Calculated properties

Formula, Symmetry, Functional, Calculated band gap [eV]
barium tantalum oxide Ba4Ta2O9, P321, HSE06, 5.70